Q: What does GFN1-xTB (tight binding) give for InGa₃As₄ (Pmm2) (under biaxial strain of -1% in the (010) plane) (remark: without LO-TO splitting)?
A: The highest zone-center phonon is 250 cm⁻¹.

Task: estimate the HSE06 result for Cu₆SnWSeS₇ (R3m).
Answer: energy of mixing from Cu6SnWSe8 and Cu6SnWS8 in the F-43m structure -1.606 meV/atom